Simulation summary

OFR2 run on rhombohedral RbSbTe2 (R3m) finished: V/N = 36.4 Å^3/atom
DFT (PBEsol) run on trigonal ZnSiN2 (P3m1), +1.5% uniaxial strain along [11-20] finished: V/N = 10.5 Å^3/atom
r2SCAN meta-GGA run on orthorhombic Si2GeSn (Fmm2), +1% uniaxial strain along [001] finished: V/N = 25.5 Å^3/atom
r2SCAN meta-GGA run on SnGe9Si2 (P3m1) finished: V/N = 23.2 Å^3/atom